Calculated properties

(101) FeCo4 surface (I4/m, No. 87), d_slab = 7.6 Å
functional: DFT (PBEsol)
net magnetic moment μ: 1.9 μB per atom

In3GaTe2Se2 (P3m1)
functional: PBEsol+D3(BJ)
computed E_gap (HOMO-LUMO): 0.153 eV

NbFe3Ga2 (P-3m1, No. 164)
functional: MACE-MPA-0 (machine-learned potential)
compression modulus: 172 GPa

ordered In0.75Ga0.25P0.5Sb0.5 (Amm2, No. 38)
functional: DFT (PBEsol)
V/N: 28 A^3/atom

(010) RbCl2F surface (Cm, No. 8), d_slab = 11.5 Å
functional: HISS
IP: 7.7 eV

HMnNiO3 (Cmc21, No. 36), gold substitutional on manganese, 1 out of 4
functional: r2SCAN-L
computed largest energy gap near the Fermi level: 1.085 eV
computed E_gap (HOMO-LUMO): 1.085 eV

CuZn2Al (Pmmn)
functional: MACE-MPA-0 (machine-learned potential)
compression modulus: 84 GPa

(110) Ca2BiAs surface (P4/mmm, No. 123), d_slab = 12.5 Å
functional: WC
computed energy gap: 0.0 eV